First-principles data

With r2SCAN+rVV10, we obtain for Ti₃MoRu₂ (space group P4/mmm) a density of states within about 0.2 eV of the Fermi level of 0.652 states/eV per atom.

With r²SCAN, we obtain for Al₂PSb (space group C2/m) a density of states within about 0.2 eV of the Fermi level of 0.332 states/eV per atom and a mean Fermi velocity of 8.945 10⁵ m/s.

Calculations on V₂WSi₆ (space group C222) with PBEsol+SOC yield a density of states within about 0.2 eV of the Fermi level of 0.459 states/eV per atom.

Calculations on Zr2CoNi (space group P21/m) (-1% biaxial strain in the (001) plane) with SCAN+rVV10 yield a density of states within about 0.2 eV of the Fermi level of 0.818 states/eV per atom.

Calculations on RuPtO₄ (space group Cmmm) (+2.4% biaxial strain in the (001) plane, other dimensions held) with r²SCAN yield a density of states within about 0.2 eV of the Fermi level of 0.616 states/eV per atom, an energy relative to the unstrained cell of 20.19 meV/atom and a mean in-plane stress, positive in tension of 11.85 GPa.

Calculations on Hf2CdC (space group R3m) with r²SCAN yield a density of states within about 0.2 eV of the Fermi level of 0.505 states/eV per atom and a mean Fermi velocity of 4.038 10⁵ m/s.

Calculations on Ti₂TaIn (space group P4/mmm) with optB88-vdW yield a density of states within about 0.2 eV of the Fermi level of 0.996 states/eV per atom and a mean Fermi velocity of 3.247 10⁵ m/s.

With HSE06, we obtain for Nb₂WMoC₄ (space group P3m1) a density of states within about 0.2 eV of the Fermi level of 0.343 states/eV per atom.

Calculations on Ti₄Al₃ (space group I4/mmm) (on the lattice of V4Al3) with MS0 yield a density of states within about 0.2 eV of the Fermi level of 1.048 states/eV per atom.

With BEEF-vdW, we obtain for VNb (space group Fd3̄m) a density of states within about 0.2 eV of the Fermi level of 1.683 states/eV per atom and a mean Fermi velocity of 3.841 10⁵ m/s.

With HSE06, we obtain for Au₂MgZn (space group P4/mmm) a density of states within about 0.2 eV of the Fermi level of 0.209 states/eV per atom, a shear modulus (Hill average) of 33.88 GPa, a Young's modulus (Hill average) of 91.57 GPa, an elastic constant C11 of 122.4 GPa, an elastic constant C12 of 92.49 GPa and an elastic constant C13 of 93.34 GPa.

With SCAN, we obtain for Ti₄Ni₃ (space group P6/mmm) a density of states within about 0.2 eV of the Fermi level of 0.962 states/eV per atom.

With rev-vdW-DF2, we obtain for Sc₂BiSe (space group R3̄m) (on the lattice of In2BiSe) a density of states within about 0.2 eV of the Fermi level of 0.721 states/eV per atom and a mean Fermi velocity of 3.253 10⁵ m/s.

Calculations on CaGe₂Ir₂ (space group I4/mmm) with rSCAN yield a density of states within about 0.2 eV of the Fermi level of 0.614 states/eV per atom.

Calculations on HfReSe₂Te₂ (space group P6̄m2) with LDA yield a density of states within about 0.2 eV of the Fermi level of 0.585 states/eV per atom.

Calculations on Ag2CuSiSSe3 (space group Cm) (on the lattice of Ag2CdSiSSe3) with BEEF-vdW yield a density of states within about 0.2 eV of the Fermi level of 0.800 states/eV per atom.

Calculations on BaPt₄Cd (space group F4̄3m) with AM05 yield a density of states within about 0.2 eV of the Fermi level of 0.743 states/eV per atom.

With r2SCAN+rVV10, we obtain for ScHfZnSn (space group P4mm) a density of states within about 0.2 eV of the Fermi level of 0.936 states/eV per atom and a mean Fermi velocity of 2.711 10⁵ m/s.

With r2SCAN+SOC, we obtain for In2GaAs2Sb (space group P-3m1) a density of states within about 0.2 eV of the Fermi level of 0.428 states/eV per atom.

With r2SCAN+rVV10+SOC, we obtain for LaPdGe₂Si (space group I4mm) a density of states within about 0.2 eV of the Fermi level of 0.243 states/eV per atom.

With HSE12s, we obtain for Y₂FeZnC (space group P4/mmm) (+3.6% uniaxial strain along [110], other dimensions held) a density of states within about 0.2 eV of the Fermi level of 0.411 states/eV per atom, an energy relative to the unstrained cell of 10.66 meV/atom and a uniaxial stress, positive in tension of 5.263 GPa.

With BEEF-vdW, we obtain for Mg₂PtAg (space group Fm3̄m) a density of states within about 0.2 eV of the Fermi level of 0.322 states/eV per atom and a mean Fermi velocity of 10.46 10⁵ m/s.

Calculations on HfZrRu₂Sb₂ (space group P4̄m2) with PBEsol yield a density of states within about 0.2 eV of the Fermi level of 1.307 states/eV per atom.

Calculations on Sb₃Ga₂N₄As (space group R3m) (on the lattice of In3Ga2N4As) with PBEsol (remark: doubtful) yield a density of states within about 0.2 eV of the Fermi level of 0.247 states/eV per atom.